the reaction Ru(cymene)(tmm)* → Ru(cymene)* + tmm* on Ru(0001) precovered with 10.1 H per nm² (1.59 nm² cell, cymene: p-cymene, tmm: trimethylenemethane) was studied in r2SCAN+rVV10//rev-vdW-DF2 (remark: the same calculation in rev-vdW-DF2 missed its lab check on clean surfaces' barriers; the search may have missed a lower arrangement of the layer; the path may rise further; only an estimate, as no saddle converged), where its energy barrier for the surface reaction from the adsorbed initial state equals 0.25 eV.

Within rev-vdW-DF2, the reaction Rh(acac)(cod)* → Rh(CH3C(O)CHC(CH2)O)(cod)* + H* on Rh(111) precovered with 11.4 Al per nm² (1.57 nm² cell, acac: acetylacetonate, cod: 1,5-cyclooctadiene) (remark: this method missed its lab check on clean surfaces' barriers; a bond is so stretched that an adsorbate may be little more than its pieces; the layer has a lower arrangement that the search missed; the surface itself rearranges; the search may have missed a lower arrangement of the layer) is found to have an energy barrier for the surface reaction from the adsorbed initial state of 1.53 eV.

Within rev-vdW-DF2, the reaction Cu(Me-amd)* → Cu(CH3NC(CH2)NCH3)* + H* on Al/Cu-terminated θ-CuAl2(101) (Me-amd: N,N'-dimethylacetamidinate) (remark: this method missed its lab check) is found to have an energy barrier for the surface reaction from the adsorbed initial state of 1.43 eV and a saddle-point energy with respect to the gaseous reactant of -3.34 eV.

HCl* dissociation to Cl* + H* on Si-terminated Mo3Si(110) at a preadsorbed O density of 11.8 nm⁻² (1.35 nm² cell) was studied in RPBE//rev-vdW-DF2 (remark: the surface itself rearranges; an adsorbed state may be short-lived; the layer has a lower arrangement that the search missed), where its energy barrier for the surface reaction from the adsorbed initial state equals 0.64 eV.